Calculated properties

sinkankasite MnAl(HPO4)2(OH)·6H2O
functional: r2SCAN+U+rVV10
mean Bader charge (Mn): 1.63 e
mean Bader charge (Al): 2.62 e
mean Bader charge (H): 0.64 e
mean Bader charge (P): 3.88 e
mean Bader charge (O): -1.44 e